According to r²SCAN, NaBa2CuO4 (P4/mmm) has a volume per atom of 15.9 Å³/atom.
At the r²SCAN+rVV10 level, K4PtTe2 (R-3m) shows a volume per atom of 38.2 Å³/atom.